Computed values

GGA-PBEsol run on orthorhombic SnPb4Se2Te3(010) slab (Imm2), 12.6 Å thick film finished: E_vac − E_CBM = 3.63 eV
PET-OMAD-S (machine-learned potential) run on rhombohedral In4Rh3(0001) slab (R-3m), 14.5 Å thick film finished: specific surface energy = 1.07 J/m²
GGA-PBEsol run on hexagonal NiMg(10-10) slab (P6_3/mmc), 4.3 Å thick film finished: work function = 3.79 eV
GGA-PBEsol run on tetragonal Ni8Nb(100) slab (I4/mmm), 15.0 Å thick film finished: net magnetization = 0.21 μB per atom
SOGGA11 run on tetragonal GaCu2AgS4 (I-42m), chlorine incorporated on the sulfur sublattice, substitution level 1/16 (remark: doubtful: it includes the strain energy of another functional's geometry) finished: energy of substitution = -0.37 eV
GGA-PBEsol run on AuTi, (100) thin film, ~14 Å thick, outermost Au replaced by Pt finished: N(E) within ~0.2 eV of EF = 1.326 states/eV per atom, spin polarization P close to the Fermi level = 1.73 %, maximum site-projected spin moment = 0.393 Bohr magnetons
optB88-vdW run on hexagonal Ag3Cu (P6_3/mmc) finished: V/N = 16.5 Å³/atom
GGA-PBEsol run on WMoSeTe3, S substituting for Te (site 1 of 3) in a sheet, 1 in 18 (remark: doubtful) finished: E_vac − E_CBM = 3.81 eV
r2SCAN+D3(BJ)-ATM run on trigonal Nb2SrBa3O9 (P-3m1), sodium incorporated on the barium sublattice (12-fold site), substitution level 1/9 finished: total magnetic moment per cell = 1 Bohr magnetons, maximum site-projected spin moment = 0.145 Bohr magnetons
HSEsol run on triclinic Ag2Au4Pd5(010) slab (P-1), 14.5 Å thick film finished: N(E) within ~0.2 eV of EF = 0.277 states/eV per atom
optPBE-vdW run on CaPb2Te3 (P-3m1) finished: calculated largest eigenvalue gap in the neighborhood of the Fermi level = 1.222 eV, calculated electronic gap between occupied and empty levels = 1.222 eV
r2SCANh run on delafossite copper indium oxide (R-3m), iridium incorporated on the indium sublattice, substitution level 1/7 finished: calculated largest eigenvalue gap in the neighborhood of the Fermi level = 1.439 eV, calculated electronic gap between occupied and empty levels = 1.439 eV
r²SCAN run on tetragonal Mg2BaGe2 (I4/mmm), lithium incorporated on the magnesium sublattice, substitution level 1/10 finished: cell parameter a = 4.664 Å, c = 11.31 Å, average distance from the dopant site to its 4 nearest neighbors = 2.789 Å, change in average atomic volume = -0.533 %
rMS-RPBEl run on Au2LaCa2, (101) thin film, approximately 8 Å thick, indexed in the ordered unit cell, with Ba on the outermost Ca sites finished: work function = 2.31 eV
r²SCAN run on Cu2O (Pn-3m), (311) surface, 3.8 Å film finished: calculated band gap = 0.64 eV [lab value: bulk Cu2O (cubic, Pn-3m): band gap 2.17 eV (298 K)]
r²SCAN run on TiIrAl5 (P4/mmm), neutral Al vacancy (12-fold site), 28-atom cell finished: average nearest-neighbor outward relaxation at the defect site = -0.013 Å, displacement d_max of the most displaced host atom = 0.112 Å
GGA-PBEsol run on Sr2Pd4CuSi3 (P-4m2), neutral Cu-on-Si antisite (5-fold site), 30-atom cell finished: N(E) within ~0.4 eV of EF = 0.494 states/eV per atom
optPBE-vdW run on Al6C3N2 (R-3m), Ga substituting for Al (next to 3 C), 1 in 24 finished: energy of substitution = 1.44 eV
r²SCAN run on tetragonal Al2AgNi3 (P4/mmm) finished: bulk modulus = 162 GPa
rVV10 run on orthorhombic astatine (Cmce), 2D sheet, 2-layer-thick film finished: cleavage energy = 0.32 J/m²
optB88-vdW run on tetragonal Ga3IrCa(100) slab (I4mm), 6.3 Å thick film (remark: doubtful: the cell's symmetry or starting geometry may have kept it from a lower structure) finished: work function = 4.13 eV
HSE run on orthorhombic Au2BaSiSe4(001) slab (I222), 12.4 Å thick film finished: ionisation energy = 5.66 eV
HISS+SOC run on orthorhombic In2AuCa(110) slab (Cmcm), 8.4 Å thick film finished: N(E) within ~0.2 eV of EF = 0.338 states/eV per atom
HSE run on HfSnGe2O8 (Cmmm) finished: calculated lowest direct band-gap energy E_dir = 3.737 eV